First-principles data

| Compound | Symmetry | Case | Theory | Remark | Result |
|---|---|---|---|---|---|
| BaPbNb2O6 | P4mm, tetragonal | biaxially strained by +1% in the (001) plane | DFT-PBEsol | doubtful | strain energy 2.726 meV atom⁻¹ |
| 3C-silicon carbide | F-43m, cubic | [001] axis strained uniaxially by +2.4% | EDIP (force field) | - | strain energy 5.863 meV atom⁻¹; uniaxial tensile stress (negative in compression) 7.503 GPa |
| PtCu | P4mm, tetragonal | -4.5% strain along [100], no Poisson relaxation | DFT (LDA) | doubtful | strain energy 37.24 meV atom⁻¹ |
| SrZrN2 | R-3m, rhombohedral | biaxially strained by -1.6% in the (0001) plane | DFT (LDA) | - | strain energy 9.538 meV atom⁻¹; mean in-plane normal stress in the tension-positive convention -6.666 GPa |
| MgZn3S2Se2 | Pm | +3.6% shear strain between [001] and [100] | RPBE | - | strain energy 1.869 meV atom⁻¹; tangential stress 0.688 GPa |
| ordered Ge0.5Si0.5O2 | C2221, orthorhombic | [001] axis strained uniaxially by -1% | DFT-PBEsol | - | strain energy 0.164 meV atom⁻¹; uniaxial tensile stress (negative in compression) -0.402 GPa |
| Al2O3 | R-3 | +1.5% shear strain between [1-100] and [0001] | DFT-PBEsol | - | strain energy 0.608 meV atom⁻¹; tangential stress 1.425 GPa |
| Pt4Pd | C2/m, monoclinic | biaxially strained by -1% in the (001) plane | MACE-MPA-0 (machine-learned potential) | - | strain energy 2.264 meV atom⁻¹; mean in-plane normal stress in the tension-positive convention -2.339 GPa |
| CuSiP2 | I-42d, tetragonal | under biaxial strain of +2.4% in the (001) plane, other dimensions fixed | DFT-PBE | doubtful | strain energy 12.02 meV atom⁻¹ |
| ordered Ga0.5Al0.5N | P3m1, trigonal | [11-20] axis strained uniaxially by -1% | DFT (LDA) | - | strain energy 1.180 meV atom⁻¹; uniaxial tensile stress (negative in compression) -3.150 GPa |
| ordered W0.5Mo0.5S2 | - | isolated sheet, +3% in-plane uniaxial strain perpendicular to the shortest lattice vector | GFN1-xTB (tight binding) | - | strain energy 7.458 meV atom⁻¹; 2D uniaxial stress σ (positive in tension) 2.549 N/m |
| PtCu3Al6 | Pm, monoclinic | [001] axis strained uniaxially by -1% | PET-MAD-S 1.6 (machine-learned potential) | - | strain energy 0.953 meV atom⁻¹; uniaxial tensile stress (negative in compression) -2.023 GPa |